Simulation summary

TiNbMo (No. 42) by r²SCAN -> EFG tensor eigenvalue Vzz for Ti 0.92 ×10²¹ V/m², asymmetry parameter of the electric field gradient at Ti 0.78, modulus of the titanium nuclear quadrupole coupling e²Qq/h 5.50 MHz, highest pure quadrupole resonance frequency of titanium 1.10 MHz, EFG tensor eigenvalue Vzz for Nb -0.62 ×10²¹ V/m², asymmetry parameter of the electric field gradient at Nb 0.05
Co3Cu2Ga8 (No. 65) by r²SCAN -> Co 3d projected DOS at the Fermi level (states/eV per Co atom) 0.67, Cu 3d projected DOS at the Fermi level (states/eV per Cu atom) 0.093, Ga 4s projected DOS at the Fermi level (states/eV per Ga atom) 0.058, Ga 4p projected DOS at the Fermi level (states/eV per Ga atom) 0.20
monoclinic Gd2O3 by r²SCAN -> electron effective mass along b 1.1 m0, effective electron mass at 6° to the c direction 1.1 m0, effective mass of conduction electrons along a direction inclined 6° to the reciprocal lattice vector a* 5.2 m0
SnIBr (No. 156) by r2SCAN+rVV10 shifted to the HSE06 gap -> long-wavelength limit of the optical refractive index n∞ 2.49, ε_inf 6.19, real part of the complex refractive index at 589 nm 2.71, long-wavelength birefringence 0.082, Δn at 589 nm 0.105, lowest photon energy with direct absorption coefficient α_dir ≥ 1 μm⁻¹ 2.81 eV
CdAu2F8 (No. 124) by r²SCAN -> Cd 4d orbital occupancy per atom 9.9, occupied Cd 4d band center relative to the valence band maximum -5.50 eV, Au 5d orbital occupancy per atom 8.6, occupied Au 5d band center relative to the valence band maximum -2.67 eV, F 2p orbital occupancy per atom 5.6, occupied F 2p band center relative to the valence band maximum -2.93 eV
La2Mg2Sb3 (No. 12) by r2SCAN+rVV10 -> net spin magnetic moment including spin–orbit interaction 0.16 μB per formula unit
SbO(PO4) (C2/c) by r²SCAN -> Sb 5s orbital occupancy per atom 0.7, occupied Sb 5s band center relative to the valence band maximum -8.99 eV, Sb 5p orbital occupancy per atom 1.1, occupied Sb 5p band center relative to the valence band maximum -5.72 eV, P 3p orbital occupancy per atom 1.1, occupied P 3p band center relative to the valence band maximum -5.26 eV
HfZrTiNi2Pd2As4 (No. 6) by r²SCAN -> N(EF) with SOC 0.10 per eV per atom